{"formula": "Ir2Ti2Y", "sg": "I4/mmm, tetragonal", "xc": "DFT-r2SCAN", "cell volume per atom [A^3/atom]": 19}
{"formula": "C4H8AgNO3S2", "sg": "P21/c, monoclinic", "xc": "r2SCAN+rVV10", "energy above the convex hull [meV per atom]": 391, "atomisation energy per atom [eV per atom]": 4.00, "ρ [g/cc]": 2.33}
{"formula": "B2RuW2", "sg": "Pnnm, orthorhombic", "xc": "DFT-r2SCAN", "theoretical band-gap energy [eV]": 0.0}
{"formula": "InSn", "sg": "Cmmm, orthorhombic", "xc": "DFT-r2SCAN", "mean In Bader volume [Å³]": 25.4, "mean Sn Bader volume [Å³]": 28.5}
{"formula": "Zr6RhSn", "sg": "Pm-3", "xc": "DFT-r2SCAN", "electronic density of states N(E_F) with SO coupling [per eV per atom]": 1.20}
{"formula": "TmOI", "sg": "P4/nmm", "xc": "r2SCAN+rVV10", "density of states effective mass for electrons [m_e]": 4.3, "effective DOS N_c (T = 300 K) [cm⁻³]": 2.3e+20, "gap to the next-higher conduction band [eV]": 0.00, "effective mass of a hole (m*_h) [m_e]": 0.65, "density of states effective mass of holes [m_e]": 3.5, "effective density of states at the valence band edge at 300 K [cm⁻³]": 1.7e+20}
{"formula": "Y2Ir3PtAl4", "sg": "P-4m2", "xc": "DFT-r2SCAN", "formation energy per atom [eV per atom]": -1.0}
{"formula": "BaLa4Mg5", "sg": "P4/mmm, tetragonal", "xc": "DFT-r2SCAN", "theoretical band-gap energy [eV]": 0.0}
{"formula": "Rb2NaCrO4", "sg": "P21", "xc": "r2SCAN+U", "net spin moment [μB per atom]": 0.1}
{"formula": "Cu3O2(BO3)", "sg": "P21/c", "xc": "DFT-r2SCAN", "elastic modulus c11 [GPa]": 61.5, "elastic modulus c12 [GPa]": 26.2, "elastic modulus c13 [GPa]": 51.8, "elastic modulus c22 [GPa]": 129, "elastic modulus c23 [GPa]": 58.7, "elastic modulus c33 [GPa]": 294}
{"formula": "BrI5MoRb2", "sg": "Fmm2, orthorhombic", "xc": "r2SCAN+U+rVV10", "cell volume per atom [A^3/atom]": 39}
{"formula": "Cs3Mo2Br9", "sg": "P63/mmc", "xc": "r2SCAN+U+rVV10", "nearest-neighbour bond length d(Mo–Br) [Å]": 2.56, "nearest-neighbour bond length d(Cs–Br) [Å]": 3.73}
{"formula": "Cl8HgLi2Pu", "sg": "P2/m, monoclinic", "xc": "r2SCAN+rVV10", "nearest-neighbour bond length d(Hg–Cl) [Å]": 2.44, "nearest-neighbour bond length d(Pu–Cl) [Å]": 2.56, "nearest-neighbour bond length d(Li–Cl) [Å]": 2.58}
{"formula": "MoPt2Si3", "sg": "Pmc21, orthorhombic", "xc": "DFT-r2SCAN", "unscreened intraband plasma energy [eV]": 3.61, "smallest principal Drude plasma energy ħω_p [eV]": 2.54, "first (lowest) plasmon energy [eV]": 21.08, "fraction of incident sunlight absorbed by an opaque specimen [%]": 55, "daylight transmission at 10 nm thickness [%]": 27, "spectral width of the hyperbolic regime [eV]": 0.09}
{"formula": "Cl3FK2Ni", "sg": "Immm, orthorhombic", "xc": "r2SCAN+U shifted to the HSE06 gap", "absorption threshold for vertical transitions at α = 1 μm⁻¹ [eV]": 4.87, "theoretical excess of the optical onset over the energy gap [eV]": 0.12, "absorption threshold for vertical transitions at α = 10 μm⁻¹ [eV]": 4.91, "α at 589 nm (direct transitions only) [per μm]": 0.00, "theoretical maximum power conversion efficiency of a 0.5 μm thick solar cell from direct absorption [%]": 0.0}
{"formula": "Bi2Ga3In8", "sg": "C2/m, monoclinic", "xc": "DFT-r2SCAN", "cell volume per atom [A^3/atom]": 26}